Relaxed structures from a DFT study of Ge on Te's site in Mg3CdTe4 (P-43m)

They can include metastable forms and reference structures, such as a clean host or a free molecule. Learned potentials proposed many of the starting structures, and made any amorphous part.

A periodic cell (Cd6GeMg18Te23, charge +4), relaxed in HSE06 with forces of up to 0.22 eV/Å left:
48
Lattice="6.4584 -6.4584 6.4584 6.4584 -6.4584 -6.4584 6.4584 12.9167 0" pbc="T T T"
Te 11.226 4.814 -4.786
Te 11.175 -1.756 -4.732
Ge 9.455 -3.515 -3.483
Mg 9.673 0.17 -3.26
Mg 12.863 3.201 -3.261
Mg 9.563 6.425 -3.267
Mg 10.084 -6.979 -2.855
Mg 5.869 -2.864 -2.854
Te 8.173 -1.744 -1.78
Te 4.81 1.506 -1.764
Te 11.25 -4.728 -1.743
Te 17.672 1.694 -1.664
Te 8.035 4.735 -1.656
Te 14.558 -1.614 -1.619
Te 11.282 1.627 -1.634
Te 14.453 4.793 -1.637
Te 11.158 7.991 -1.608
Mg 3.631 3.631 -0.577
Cd 6.622 6.627 -0.238
Mg 16.138 -3.204 -0.016
Cd 12.872 -0.035 -0.021
Mg 15.959 3.116 -0.01
Mg 9.741 3.272 -0.049
Cd 12.833 6.406 0.011
Mg 9.543 9.562 0.015
Mg 9.676 -3.249 0.116
Cd 13.058 -6.641 0.188
Cd 6.272 0.18 0.18
Te 11.122 -8.092 1.52
Te 4.828 -1.757 1.523
Te 8.155 1.619 1.539
Te 8.037 -4.869 1.551
Te 14.516 -4.791 1.575
Te 11.256 -1.65 1.637
Te 14.442 1.578 1.646
Te 11.255 4.806 1.657
Te 8.011 8.022 1.683
Mg 6.447 -3.345 3.15
Mg 9.521 -6.494 3.154
Mg 12.884 -3.256 3.169
Mg 9.663 -0.006 3.169
Mg 6.679 3.227 3.189
Mg 12.847 3.173 3.217
Mg 9.676 6.438 3.215
Te 7.974 -1.617 4.71
Te 11.185 1.597 4.823
Te 14.533 4.755 4.806
Cd 12.499 6.094 6.073

A periodic cell (Cd6GeMg18Te23, charge +3, net moment 1 μB), relaxed in HSE06:
48
Lattice="6.4584 -6.4584 6.4584 6.4584 -6.4584 -6.4584 6.4584 12.9167 0" pbc="T T T"
Te 11.283 -1.639 -4.804
Te 11.225 4.795 -4.801
Ge 9.574 -3.411 -3.467
Mg 12.879 3.189 -3.265
Mg 9.59 6.44 -3.277
Mg 9.672 0.13 -3.246
Mg 9.899 -6.737 -3.031
Mg 6.058 -2.97 -2.96
Te 8.101 -1.642 -1.668
Te 4.773 1.548 -1.701
Te 17.665 1.673 -1.687
Te 8.071 4.741 -1.677
Te 14.47 4.813 -1.664
Te 11.306 -4.796 -1.645
Te 14.561 -1.624 -1.621
Te 11.275 1.636 -1.635
Te 11.204 8.006 -1.631
Mg 3.385 3.361 -0.227
Cd 6.56 6.562 -0.241
Mg 16.098 -3.247 0.008
Cd 12.877 -0.031 -0.034
Mg 9.695 3.227 -0.014
Mg 16.011 3.162 -0.028
Cd 12.85 6.404 0.012
Mg 9.596 9.593 -0.001
Cd 13.005 -6.604 0.085
Mg 9.669 -3.239 0.087
Cd 6.349 0.074 0.066
Te 11.172 -8.111 1.55
Te 8.036 -4.858 1.572
Te 14.48 -4.825 1.609
Te 4.793 -1.701 1.557
Te 11.259 -1.641 1.623
Te 8.105 1.587 1.583
Te 14.474 1.595 1.611
Te 11.244 4.805 1.641
Te 8.013 8.035 1.623
Mg 9.578 -6.479 3.162
Mg 6.43 -3.296 3.16
Mg 12.851 -3.245 3.203
Mg 9.667 -0.032 3.201
Mg 6.617 3.226 3.212
Mg 12.861 3.178 3.187
Mg 9.642 6.441 3.185
Te 8.033 -1.685 4.766
Te 11.192 1.628 4.801
Te 14.546 4.757 4.781
Cd 12.484 6.06 6.039

A periodic cell (Cd6GeMg18Te23, charge +2), relaxed in HSE06:
48
Lattice="6.4584 -6.4584 6.4584 6.4584 -6.4584 -6.4584 6.4584 12.9167 0" pbc="T T T"
Ge 5.915 -5.345 -5.298
Te 8.18 1.773 -4.806
Te 11.304 5.07 -4.838
Te 11.284 -1.571 -4.738
Mg 12.855 3.295 -3.259
Mg 5.989 -3.158 -3.183
Mg 9.608 0.034 -3.19
Mg 9.54 6.439 -3.15
Mg 10.057 -6.787 -2.854
Te 2.05 -1.958 -1.943
Te 7.983 -1.757 -1.78
Te 11.241 1.69 -1.659
Te 11.298 -4.725 -1.632
Te 14.492 -1.613 -1.631
Te 4.856 1.557 -1.61
Te 7.982 4.824 -1.56
Te 14.496 4.827 -1.624
Te 11.302 7.898 -1.555
Te 11.38 -11.337 -1.395
Mg 3.648 3.645 -0.361
Cd 1.295 -0.168 -0.074
Cd 13.062 -6.258 -0.02
Mg 9.619 -3.177 -0.015
Mg 16.181 -3.085 -0.042
Cd 6.572 -0.064 -0.001
Cd 12.856 0.035 -0.025
Mg 16.077 3.229 0.008
Mg 9.686 3.286 0
Cd 6.521 -6.508 0.15
Cd 6.496 6.536 0.114
Mg 9.796 9.511 0.063
Te 11.321 -7.978 1.409
Te 4.881 -1.691 1.636
Te 11.247 -1.621 1.613
Te 8.123 1.627 1.6
Te 14.521 1.617 1.623
Te 8.099 -4.779 1.675
Te 11.26 4.839 1.708
Te 8.134 8.13 1.764
Mg 9.804 -6.415 3.077
Mg 12.885 -3.208 3.212
Mg 9.744 0.071 3.215
Mg 6.509 3.226 3.173
Mg 12.863 3.169 3.213
Mg 6.487 -3.272 3.337
Mg 9.71 6.446 3.357
Te 8.095 -1.55 4.799
Te 11.297 1.658 4.911

A periodic cell (Cd6GeMg18Te23, charge +1, net moment 3 μB), relaxed in HSE06:
48
Lattice="6.4584 -6.4584 6.4584 6.4584 -6.4584 -6.4584 6.4584 12.9167 0" pbc="T T T"
Ge 8.039 -4.876 -4.887
Te 11.293 -1.654 -4.803
Te 8.096 1.639 -4.821
Te 11.277 4.846 -4.799
Mg 9.778 -6.543 -3.16
Mg 6.367 -3.15 -3.165
Mg 9.703 0.014 -3.242
Mg 6.463 3.228 -3.221
Mg 12.906 3.212 -3.236
Mg 9.637 6.473 -3.233
Te 11.291 -4.809 -1.656
Te 8.133 -1.667 -1.665
Te 14.512 4.851 -1.652
Te 11.276 -11.233 -1.628
Te 1.653 -1.624 -1.628
Te 14.558 -1.625 -1.624
Te 4.841 1.588 -1.629
Te 11.284 1.632 -1.633
Te 8.094 4.816 -1.626
Te 11.276 8.075 -1.645
Mg 3.333 3.297 -0.083
Cd 12.936 -6.432 -0.006
Mg 9.707 -3.24 0.015
Mg 16.146 -3.222 0.001
Cd 6.518 -0.021 -0.013
Cd 12.91 -0.002 0.001
Mg 9.699 3.229 0.004
Mg 16.1 3.251 -0.001
Cd 6.467 6.448 -0.002
Cd 12.897 6.466 0.023
Mg 9.679 9.668 0.004
Te 11.284 -8.082 1.595
Te 8.093 -4.824 1.628
Te 4.834 -1.633 1.597
Te 11.292 -1.644 1.641
Te 8.122 1.606 1.632
Te 14.524 1.657 1.633
Te 11.274 4.838 1.647
Te 8.088 8.088 1.637
Mg 9.687 -6.454 3.21
Mg 6.469 -3.224 3.211
Mg 9.716 -0.011 3.243
Mg 6.51 3.22 3.221
Mg 12.889 3.235 3.241
Mg 9.683 6.465 3.24
Te 8.082 -1.645 4.835
Te 11.285 1.631 4.849
Cd 12.818 6.382 6.364

A periodic cell (Cd6GeMg18Te23, net moment 2 μB), relaxed in HSE06:
48
Lattice="6.4584 -6.4584 6.4584 6.4584 -6.4584 -6.4584 6.4584 12.9167 0" pbc="T T T"
Cd 6.332 -6.257 -6.272
Ge 8.116 -4.892 -4.906
Te 11.355 -1.617 -4.793
Te 8.097 1.604 -4.817
Te 11.215 4.81 -4.816
Mg 9.809 -6.349 -3.298
Mg 6.372 -3.317 -3.319
Mg 9.705 -0.019 -3.225
Mg 12.91 3.261 -3.249
Mg 9.638 6.454 -3.234
Te 8.095 -7.973 -1.739
Te 8.095 -1.745 -1.733
Te 17.672 1.666 -1.659
Te 11.361 -4.817 -1.607
Te 14.569 -1.625 -1.629
Te 4.852 1.587 -1.639
Te 11.3 1.632 -1.641
Te 8.083 4.801 -1.624
Te 11.231 8.094 -1.635
Te 1.538 -1.523 -1.534
Cd 6.517 -0.071 -0.067
Mg 16.072 3.283 -0.069
Cd 12.945 -6.516 0.015
Cd 6.452 -6.436 -0.021
Mg 9.696 -3.252 -0.011
Mg 16.134 -3.256 -0.008
Mg 3.195 -3.163 -0.015
Cd 12.925 0.006 0.01
Mg 9.702 3.208 0.006
Cd 6.478 6.481 -0.019
Mg 3.363 3.158 0.109
Te 11.23 -8.101 1.612
Te 8.092 -4.827 1.633
Te 4.871 -1.635 1.617
Te 11.284 -1.648 1.625
Te 8.116 1.569 1.619
Te 14.531 1.682 1.634
Te 11.292 4.831 1.617
Te 8.092 8.119 1.621
Mg 12.917 -3.246 3.221
Mg 6.526 3.213 3.224
Mg 9.679 6.461 3.199
Mg 9.644 -6.481 3.261
Mg 6.469 -3.242 3.257
Mg 9.685 -0.057 3.262
Mg 12.923 3.282 3.271
Te 11.279 1.626 4.81
Te 8.145 -1.733 4.91

A periodic cell (Cd6GeMg18Te23, charge -1, net moment 1 μB), relaxed in HSE06:
48
Lattice="6.4584 -6.4584 6.4584 6.4584 -6.4584 -6.4584 6.4584 12.9167 0" pbc="T T T"
Cd 6.592 -6.374 -6.153
Ge 7.994 -4.733 -4.759
Te 11.35 -1.595 -4.793
Te 8.062 1.596 -4.831
Te 11.221 4.768 -4.828
Mg 9.694 -6.335 -3.551
Mg 6.457 -3.181 -3.392
Mg 12.937 -3.237 -3.208
Mg 9.695 -0.002 -3.221
Mg 6.445 3.195 -3.215
Mg 12.913 3.265 -3.227
Mg 9.698 6.468 -3.249
Te 8.143 -7.994 -1.763
Te 11.277 -4.868 -1.697
Te 4.824 -4.775 -1.69
Te 8.093 -1.646 -1.662
Te 14.579 -1.631 -1.639
Te 4.808 1.631 -1.587
Te 11.291 1.639 -1.623
Te 17.772 1.577 -1.563
Te 8.094 4.818 -1.646
Mg 9.668 -9.65 -0.092
Cd 6.474 -6.427 -0.089
Mg 9.687 -3.271 -0.052
Cd 12.891 -6.506 -0.037
Mg 16.124 -3.276 -0.006
Mg 3.221 -3.211 -0.043
Cd 6.483 -0.026 -0.009
Cd 12.924 -0.013 0.008
Mg 9.683 3.224 0.014
Cd 6.488 6.489 -0.012
Mg 3.263 3.098 0.258
Te 11.167 -8.025 1.614
Te 8.078 -4.817 1.623
Te 4.887 -1.701 1.618
Te 11.279 -1.678 1.618
Te 14.556 1.661 1.607
Te 11.296 4.856 1.589
Te 8.11 8.116 1.645
Te 8.113 1.604 1.663
Mg 12.911 3.247 3.207
Mg 9.729 6.489 3.235
Mg 9.616 -6.447 3.287
Mg 6.463 -3.277 3.302
Mg 9.667 -0.092 3.263
Te 11.272 1.613 4.788
Te 8.149 -1.748 4.931
Te 14.466 4.837 4.862

A periodic cell (Cd6GeMg18Te23, charge -2), relaxed in HSE06:
48
Lattice="6.4584 -6.4584 6.4584 6.4584 -6.4584 -6.4584 6.4584 12.9167 0" pbc="T T T"
Cd 6.791 -6.15 -6.156
Te 11.304 4.837 -4.88
Te 8.113 1.609 -4.839
Ge 8.232 -4.686 -4.672
Mg 9.548 -6.368 -3.344
Mg 6.553 -3.361 -3.347
Mg 12.846 -3.236 -3.231
Mg 9.676 -0.06 -3.227
Mg 12.883 3.266 -3.24
Mg 9.743 6.43 -3.245
Te 14.546 -1.653 -1.661
Te 4.816 1.651 -1.665
Te 8.086 4.829 -1.655
Te 11.292 -4.869 -1.611
Te 8.047 -1.62 -1.609
Te 11.272 1.617 -1.64
Te 14.561 4.78 -1.62
Te 11.254 8.104 -1.62
Cd 6.472 -6.454 -0.052
Mg 9.736 -9.723 -0.026
Cd 12.912 -6.517 -0.001
Mg 3.21 -3.181 -0.023
Mg 9.669 -3.247 -0.043
Mg 16.166 -3.228 0.004
Cd 6.403 0.003 -0.001
Cd 12.934 -0.007 -0.015
Mg 9.675 3.23 -0.013
Cd 6.457 6.471 0.011
Mg 3.078 3.09 0.084
Te 8.086 -4.832 1.629
Te 11.282 -1.641 1.61
Te 14.564 1.609 1.63
Te 8.069 1.656 1.627
Te 4.82 4.83 1.587
Te 11.278 4.823 1.612
Te 8.086 8.112 1.636
Te 11.264 -8.106 1.651
Te 4.815 -1.643 1.652
Mg 9.67 -6.489 3.242
Mg 6.421 -3.253 3.239
Mg 12.922 -3.256 3.205
Mg 9.665 -0.003 3.2
Mg 12.945 3.245 3.216
Mg 9.7 6.482 3.228
Te 8.102 -1.64 4.784
Te 11.284 1.63 4.788
Te 14.496 4.845 4.832
Te 11.314 8.024 4.841

A periodic cell (Cd6GeMg18Te23, charge +4), relaxed in DD-RSH-CAM with forces of up to 0.19 eV/Å left:
48
Lattice="6.4584 -6.4584 6.4584 6.4584 -6.4584 -6.4584 6.4584 12.9167 0" pbc="T T T"
Te 11.221 4.808 -4.784
Te 11.168 -1.763 -4.727
Ge 9.445 -3.524 -3.494
Mg 9.674 0.175 -3.258
Mg 12.864 3.202 -3.261
Mg 9.564 6.423 -3.268
Mg 10.082 -6.98 -2.858
Mg 5.867 -2.866 -2.854
Te 11.243 -4.722 -1.751
Te 8.179 -1.752 -1.787
Te 4.81 1.511 -1.768
Te 17.667 1.696 -1.669
Te 8.038 4.732 -1.659
Te 14.564 -1.617 -1.621
Te 11.279 1.634 -1.636
Te 14.459 4.787 -1.64
Te 11.151 7.996 -1.609
Mg 3.628 3.628 -0.577
Cd 6.622 6.626 -0.236
Mg 16.137 -3.207 -0.015
Cd 12.872 -0.034 -0.02
Mg 15.962 3.116 -0.008
Mg 9.739 3.272 -0.048
Cd 12.833 6.405 0.011
Mg 9.543 9.566 0.017
Mg 9.677 -3.249 0.122
Cd 13.057 -6.639 0.185
Cd 6.277 0.178 0.177
Te 11.119 -8.094 1.526
Te 4.827 -1.76 1.527
Te 8.157 1.624 1.543
Te 8.04 -4.866 1.557
Te 14.52 -4.789 1.58
Te 11.253 -1.653 1.643
Te 14.448 1.582 1.651
Te 11.25 4.803 1.661
Te 8.015 8.029 1.686
Mg 9.522 -6.494 3.156
Mg 6.446 -3.346 3.152
Mg 12.887 -3.255 3.168
Mg 9.664 -0.003 3.169
Mg 6.684 3.229 3.19
Mg 12.847 3.173 3.215
Mg 9.673 6.439 3.212
Te 7.98 -1.619 4.705
Te 11.182 1.601 4.819
Te 14.536 4.751 4.801
Cd 12.504 6.099 6.078

A periodic cell (Cd6GeMg18Te23, charge +3, net moment 1 μB), relaxed in DD-RSH-CAM:
48
Lattice="6.4584 -6.4584 6.4584 6.4584 -6.4584 -6.4584 6.4584 12.9167 0" pbc="T T T"
Te 11.276 -1.645 -4.798
Te 11.221 4.79 -4.799
Ge 9.569 -3.416 -3.472
Mg 12.879 3.19 -3.266
Mg 9.59 6.439 -3.278
Mg 9.672 0.134 -3.245
Mg 9.902 -6.744 -3.029
Mg 6.051 -2.969 -2.957
Te 11.301 -4.791 -1.652
Te 8.105 -1.649 -1.675
Te 4.772 1.552 -1.705
Te 17.66 1.675 -1.692
Te 8.074 4.738 -1.681
Te 14.475 4.808 -1.666
Te 14.566 -1.628 -1.624
Te 11.272 1.641 -1.637
Te 11.197 8.01 -1.633
Mg 3.389 3.364 -0.235
Cd 6.559 6.561 -0.238
Mg 16.098 -3.249 0.008
Cd 12.877 -0.031 -0.033
Mg 9.694 3.228 -0.013
Mg 16.013 3.162 -0.027
Cd 12.85 6.404 0.012
Mg 9.595 9.595 0
Cd 13.004 -6.602 0.084
Mg 9.669 -3.24 0.09
Cd 6.351 0.075 0.065
Te 11.168 -8.113 1.554
Te 8.039 -4.855 1.578
Te 14.484 -4.822 1.613
Te 4.792 -1.706 1.56
Te 11.255 -1.645 1.628
Te 8.108 1.592 1.587
Te 14.479 1.599 1.616
Te 11.24 4.801 1.645
Te 8.017 8.041 1.626
Mg 9.578 -6.479 3.163
Mg 6.43 -3.296 3.162
Mg 12.854 -3.245 3.203
Mg 9.668 -0.03 3.201
Mg 6.621 3.227 3.212
Mg 12.861 3.177 3.186
Mg 9.64 6.442 3.183
Te 8.037 -1.687 4.761
Te 11.189 1.632 4.798
Te 14.549 4.753 4.776
Cd 12.487 6.062 6.042

A periodic cell (Cd6GeMg18Te23, charge +2), relaxed in DD-RSH-CAM:
48
Lattice="6.4584 -6.4584 6.4584 6.4584 -6.4584 -6.4584 6.4584 12.9167 0" pbc="T T T"
Ge 5.907 -5.346 -5.298
Te 8.185 1.778 -4.803
Te 11.305 5.074 -4.835
Te 11.279 -1.577 -4.738
Mg 12.854 3.297 -3.259
Mg 5.986 -3.163 -3.187
Mg 9.608 0.033 -3.191
Mg 9.54 6.441 -3.149
Mg 10.06 -6.788 -2.852
Te 2.053 -1.963 -1.948
Te 7.985 -1.764 -1.787
Te 11.236 1.694 -1.664
Te 11.294 -4.722 -1.637
Te 14.498 -1.617 -1.634
Te 4.853 1.563 -1.614
Te 7.985 4.819 -1.564
Te 14.502 4.821 -1.627
Te 11.296 7.902 -1.555
Te 11.38 -11.335 -1.391
Mg 3.648 3.646 -0.362
Cd 1.303 -0.17 -0.077
Cd 13.062 -6.258 -0.02
Mg 9.618 -3.178 -0.016
Mg 16.184 -3.082 -0.04
Cd 6.572 -0.064 -0.001
Cd 12.856 0.035 -0.026
Mg 16.078 3.229 0.011
Mg 9.686 3.286 0.001
Cd 6.52 -6.508 0.149
Cd 6.497 6.537 0.114
Mg 9.794 9.511 0.063
Te 11.316 -7.979 1.413
Te 4.876 -1.696 1.641
Te 11.243 -1.626 1.617
Te 8.125 1.633 1.604
Te 14.525 1.62 1.627
Te 8.102 -4.775 1.679
Te 11.257 4.835 1.712
Te 8.14 8.135 1.77
Mg 9.802 -6.416 3.077
Mg 12.887 -3.208 3.21
Mg 9.744 0.072 3.213
Mg 6.509 3.228 3.173
Mg 12.864 3.169 3.213
Mg 6.487 -3.274 3.339
Mg 9.713 6.446 3.359
Te 8.1 -1.554 4.795
Te 11.293 1.662 4.907

A periodic cell (Cd6GeMg18Te23, charge +1, net moment 3 μB), relaxed in DD-RSH-CAM:
48
Lattice="6.4584 -6.4584 6.4584 6.4584 -6.4584 -6.4584 6.4584 12.9167 0" pbc="T T T"
Ge 8.048 -4.867 -4.877
Te 11.289 -1.658 -4.799
Te 8.1 1.643 -4.818
Te 11.272 4.841 -4.795
Mg 9.784 -6.549 -3.154
Mg 6.36 -3.144 -3.159
Mg 9.703 0.015 -3.242
Mg 6.464 3.228 -3.222
Mg 12.906 3.212 -3.236
Mg 9.636 6.472 -3.234
Te 11.287 -4.803 -1.66
Te 8.139 -1.672 -1.669
Te 14.516 4.845 -1.656
Te 11.27 -11.229 -1.634
Te 1.658 -1.629 -1.634
Te 14.561 -1.63 -1.628
Te 4.84 1.592 -1.634
Te 11.28 1.636 -1.636
Te 8.097 4.811 -1.629
Te 11.27 8.078 -1.648
Mg 3.338 3.302 -0.09
Cd 12.936 -6.432 -0.007
Mg 9.707 -3.24 0.015
Mg 16.145 -3.222 0.002
Cd 6.519 -0.021 -0.014
Cd 12.91 -0.003 0.001
Mg 9.699 3.229 0.005
Mg 16.1 3.249 -0.001
Cd 6.467 6.448 -0.002
Cd 12.897 6.466 0.023
Mg 9.678 9.668 0.004
Te 11.279 -8.084 1.598
Te 8.097 -4.82 1.632
Te 4.831 -1.638 1.6
Te 11.288 -1.648 1.644
Te 8.125 1.611 1.636
Te 14.528 1.66 1.637
Te 8.092 8.092 1.641
Te 11.27 4.833 1.651
Mg 9.687 -6.454 3.211
Mg 6.468 -3.225 3.212
Mg 9.716 -0.01 3.242
Mg 6.511 3.22 3.22
Mg 12.889 3.234 3.241
Mg 9.682 6.465 3.239
Te 8.086 -1.647 4.829
Te 11.281 1.635 4.845
Cd 12.813 6.377 6.36

A periodic cell (Cd6GeMg18Te23, net moment 2 μB), relaxed in DD-RSH-CAM:
48
Lattice="6.4584 -6.4584 6.4584 6.4584 -6.4584 -6.4584 6.4584 12.9167 0" pbc="T T T"
Cd 6.324 -6.263 -6.278
Ge 8.121 -4.885 -4.898
Te 11.353 -1.62 -4.789
Te 8.102 1.608 -4.813
Te 11.21 4.804 -4.809
Mg 9.817 -6.353 -3.295
Mg 6.365 -3.314 -3.316
Mg 9.705 -0.018 -3.225
Mg 12.91 3.26 -3.248
Mg 9.636 6.453 -3.234
Te 8.1 -7.977 -1.743
Te 8.1 -1.75 -1.739
Te 17.666 1.673 -1.665
Te 11.36 -4.811 -1.609
Te 14.572 -1.629 -1.633
Te 4.852 1.59 -1.645
Te 11.295 1.635 -1.644
Te 8.085 4.796 -1.627
Te 11.223 8.097 -1.638
Te 1.544 -1.528 -1.539
Cd 6.518 -0.071 -0.067
Mg 16.071 3.283 -0.068
Cd 12.946 -6.515 0.015
Cd 6.452 -6.436 -0.021
Mg 9.696 -3.252 -0.011
Mg 16.134 -3.256 -0.008
Mg 3.195 -3.163 -0.013
Cd 12.925 0.006 0.009
Mg 9.702 3.208 0.006
Cd 6.477 6.481 -0.019
Mg 3.37 3.161 0.104
Te 11.224 -8.103 1.615
Te 8.096 -4.823 1.636
Te 11.28 -1.652 1.629
Te 4.87 -1.641 1.619
Te 8.119 1.574 1.623
Te 14.534 1.686 1.639
Te 11.288 4.827 1.621
Te 8.096 8.122 1.625
Mg 12.918 -3.246 3.22
Mg 6.526 3.214 3.224
Mg 9.677 6.46 3.198
Mg 9.645 -6.478 3.261
Mg 6.47 -3.242 3.256
Mg 9.686 -0.056 3.261
Mg 12.921 3.282 3.272
Te 11.274 1.629 4.807
Te 8.15 -1.736 4.906

A periodic cell (Cd6GeMg18Te23, charge -1, net moment 1 μB), relaxed in DD-RSH-CAM:
48
Lattice="6.4584 -6.4584 6.4584 6.4584 -6.4584 -6.4584 6.4584 12.9167 0" pbc="T T T"
Cd 6.582 -6.386 -6.159
Ge 7.998 -4.728 -4.767
Te 11.349 -1.591 -4.788
Te 8.068 1.6 -4.831
Te 11.216 4.758 -4.816
Mg 9.695 -6.337 -3.537
Mg 6.45 -3.189 -3.384
Mg 9.694 6.466 -3.251
Mg 12.939 -3.234 -3.21
Mg 9.693 -0.001 -3.219
Mg 6.444 3.197 -3.218
Mg 12.914 3.259 -3.226
Te 8.142 -8.007 -1.76
Te 11.281 -4.857 -1.695
Te 4.812 -4.784 -1.684
Te 8.095 -1.644 -1.66
Te 14.577 -1.634 -1.64
Te 4.813 1.631 -1.594
Te 11.289 1.641 -1.623
Te 17.762 1.586 -1.576
Te 8.094 4.814 -1.648
Mg 9.669 -9.65 -0.086
Cd 6.478 -6.431 -0.087
Mg 9.685 -3.268 -0.05
Cd 12.891 -6.506 -0.037
Mg 16.127 -3.274 -0.008
Mg 3.224 -3.212 -0.039
Cd 6.486 -0.026 -0.012
Cd 12.922 -0.014 0.008
Mg 9.685 3.225 0.013
Cd 6.489 6.486 -0.012
Mg 3.271 3.108 0.247
Te 11.169 -8.028 1.616
Te 8.08 -4.813 1.627
Te 4.883 -1.696 1.617
Te 11.274 -1.676 1.62
Te 14.552 1.661 1.607
Te 11.295 4.85 1.596
Te 8.112 8.114 1.644
Te 8.116 1.608 1.662
Mg 12.912 3.247 3.213
Mg 9.726 6.484 3.234
Mg 9.62 -6.444 3.283
Mg 6.461 -3.27 3.298
Mg 9.668 -0.086 3.263
Te 11.272 1.614 4.79
Te 8.148 -1.739 4.92
Te 14.483 4.831 4.854

A periodic cell (Cd6GeMg18Te23, charge -2), relaxed in DD-RSH-CAM:
48
Lattice="6.4584 -6.4584 6.4584 6.4584 -6.4584 -6.4584 6.4584 12.9167 0" pbc="T T T"
Cd 6.783 -6.158 -6.162
Te 11.297 4.83 -4.874
Te 8.117 1.614 -4.836
Ge 8.232 -4.685 -4.671
Mg 9.553 -6.37 -3.34
Mg 6.55 -3.357 -3.343
Mg 12.847 -3.237 -3.231
Mg 9.676 -0.059 -3.228
Mg 12.884 3.265 -3.239
Mg 9.741 6.431 -3.245
Te 14.548 -1.657 -1.664
Te 4.816 1.655 -1.671
Te 8.089 4.823 -1.658
Te 11.294 -4.863 -1.61
Te 8.054 -1.619 -1.609
Te 11.268 1.621 -1.644
Te 14.565 4.774 -1.622
Te 11.247 8.106 -1.622
Cd 6.472 -6.454 -0.053
Mg 9.735 -9.723 -0.024
Cd 12.915 -6.518 0
Mg 3.209 -3.182 -0.022
Mg 9.669 -3.247 -0.042
Mg 16.165 -3.228 0.001
Cd 6.402 0.004 0.001
Cd 12.933 -0.007 -0.016
Mg 9.675 3.23 -0.013
Cd 6.458 6.471 0.009
Mg 3.083 3.094 0.082
Te 8.09 -4.829 1.632
Te 11.279 -1.643 1.612
Te 14.566 1.613 1.635
Te 8.074 1.661 1.63
Te 4.822 4.831 1.593
Te 11.275 4.82 1.614
Te 8.089 8.114 1.64
Te 11.258 -8.109 1.654
Te 4.813 -1.65 1.656
Mg 9.67 -6.487 3.241
Mg 6.423 -3.253 3.239
Mg 12.922 -3.255 3.204
Mg 9.666 -0.002 3.199
Mg 12.942 3.244 3.216
Mg 9.699 6.479 3.227
Te 8.107 -1.641 4.778
Te 11.28 1.633 4.785
Te 14.501 4.838 4.826
Te 11.307 8.028 4.835

A periodic cell (Cd6GeMg18Te23, charge +3, atomic moments summing to 0.4 μB), relaxed in r2SCAN+rVV10 with forces of up to 0.11 eV/Å left:
48
Lattice="6.4584 -6.4584 6.4584 6.4584 -6.4584 -6.4584 6.4584 12.9167 0" pbc="T T T"
Te 11.262 -1.649 -4.825
Te 11.234 4.777 -4.808
Ge 9.478 -3.442 -3.377
Mg 9.686 0.133 -3.255
Mg 12.894 3.172 -3.279
Mg 9.608 6.428 -3.275
Mg 6.233 -3.103 -3.08
Mg 9.876 -6.739 -3.029
Te 14.559 -1.631 -1.653
Te 4.827 1.549 -1.735
Te 8.088 4.76 -1.652
Te 14.482 4.786 -1.666
Te 11.243 8.021 -1.673
Te 11.296 -4.797 -1.633
Te 8.125 -1.625 -1.636
Te 11.281 1.639 -1.642
Mg 3.484 3.484 -0.394
Cd 6.532 6.522 -0.152
Mg 16.119 -3.241 -0.039
Cd 12.9 -0.02 -0.049
Mg 16.039 3.161 -0.025
Mg 9.723 3.252 -0.013
Cd 12.876 6.425 -0.027
Mg 9.626 9.592 -0.034
Cd 13.018 -6.6 0.106
Mg 9.705 -3.221 0.134
Cd 6.372 0.079 0.069
Te 4.789 -1.681 1.546
Te 11.223 -8.146 1.567
Te 8.065 -4.86 1.572
Te 14.515 -4.811 1.59
Te 11.297 -1.618 1.644
Te 8.116 1.619 1.572
Te 14.503 1.594 1.613
Te 8.056 8.041 1.616
Te 11.281 4.812 1.651
Mg 6.424 -3.294 3.134
Mg 9.624 -6.489 3.151
Mg 12.916 -3.225 3.197
Mg 9.685 0.016 3.186
Mg 6.586 3.224 3.199
Mg 12.897 3.179 3.188
Mg 9.667 6.436 3.184
Te 8.01 -1.636 4.713
Te 11.235 1.628 4.804
Te 14.576 4.771 4.776
Te 11.234 8.132 4.776
Cd 12.516 6.063 6.054

A periodic cell (Cd6GeMg18Te23, charge -1, atomic moments summing to 0.4 μB), relaxed in r2SCAN+rVV10:
48
Lattice="6.4584 -6.4584 6.4584 6.4584 -6.4584 -6.4584 6.4584 12.9167 0" pbc="T T T"
Ge 8.149 -4.726 -4.912
Te 11.271 -1.624 -4.856
Te 11.311 4.838 -4.883
Te 8.077 1.613 -4.832
Mg 9.759 6.455 -3.255
Mg 9.377 -6.324 -3.226
Mg 6.692 -3.354 -3.195
Mg 12.848 -3.256 -3.236
Mg 9.681 -0.016 -3.232
Mg 6.472 3.215 -3.217
Mg 12.892 3.247 -3.245
Te 14.531 -1.66 -1.662
Te 8.114 4.844 -1.661
Te 11.223 -4.858 -1.627
Te 4.857 -4.818 -1.628
Te 8.09 -1.578 -1.559
Te 11.274 1.632 -1.637
Te 4.786 1.67 -1.644
Te 14.542 4.762 -1.572
Mg 9.781 -9.716 0.01
Cd 12.864 -6.499 0.006
Mg 3.242 -3.206 -0.017
Mg 9.686 -3.23 0.017
Mg 16.133 -3.223 0.01
Cd 6.366 0.023 0.02
Cd 12.929 -0.01 -0.015
Mg 9.673 3.241 -0.011
Mg 3.08 3.251 0.005
Cd 12.901 6.437 0.015
Cd 6.477 6.453 0.01
Cd 0.317 0.092 0.141
Te 11.306 -1.635 1.64
Te 14.577 1.608 1.622
Te 8.068 1.659 1.618
Te 8.104 8.104 1.634
Te 11.374 -8.177 1.705
Te 8.076 -4.827 1.652
Te 4.693 -1.54 1.679
Te 11.246 4.815 1.657
Mg 9.711 -6.484 3.218
Mg 6.361 -3.208 3.198
Mg 9.681 0.02 3.201
Mg 12.916 3.198 3.207
Mg 9.689 6.488 3.259
Te 8.043 -1.587 4.739
Te 11.28 1.625 4.828
Te 14.563 4.777 4.761
Te 11.343 8.026 4.853
